Simulation summary

crystal & system & theory & transition-state Bader charge of the reacting Co atom [e] & transition-state Bader charge of the reacting Cl atom [e] & transition-state Bader charge of the reacting H atom [e] \\
\hline
CoCl2(10-14) with one added CoCl2 unit & ligand transfer Cl* + H(Me2amd) → Me2amd* + HCl (Me2amd = N,N'-dimethylacetamidinate), which hands Me2amd to the added Co atom (originally bonded to 4 Cl), 1.49 nm² cell & r2SCAN+rVV10 & 1.19 & -0.31 & 0.33 \\